Calculated properties

B3LYP-D4/C-PCM with no outer waters gives [VO(O<sub>2</sub>)(H<sub>2</sub>O)<sub>4</sub>]+ (solvent: water) (distorted pentagonal bipyramidal, singlet, ligand bound by 2 O; ligand, in any protonation state: peroxide) a bond length from V to the ligand's O of 1.848 Å, a bond length from V to oxo of 1.576 Å, a shortest bond length from V to water of 2.089 Å and a longest bond length from V to water of 2.269 Å.